Computed values

L12 Ni3In, gold replacing nickel (Au_Ni), site fraction 1/24 | optPBE-vdW | density of states within about 0.4 eV of the Fermi energy: 1.119 states/eV per atom | spin polarization around the Fermi energy: -23.42 % | net magnetic moment of the simulation cell (spin only): 4.54 μ_B | maximum spin magnetic moment on a single atom: 0.256 μ_B
orthorhombic Ti4N in #65, neutral titanium vacancy (V_Ti) (15-fold site), 30 atoms per supercell | AM05 | density of states within about 0.4 eV of the Fermi energy: 1.084 states/eV per atom
hexagonal ZrTaW4 in #186 | r²SCAN | density of states within about 0.4 eV of the Fermi energy: 0.551 states/eV per atom | arithmetic mean of the Voigt and Reuss shear moduli: 90.28 GPa | E_VRH: 241.1 GPa | mixing enthalpy with respect to P63/mmc TaW2 and P63/mmc ZrW2: -7.680 meV atom⁻¹ | VRH Poisson's ratio: 0.335 | isotropic aggregate V_P: 4.840 km s⁻¹
tetragonal CaRu2C2 in #139, neutral calcium vacancy (V_Ca), 25 atoms per supercell | GGA-PBEsol | density of states within about 0.4 eV of the Fermi energy: 0.425 states/eV per atom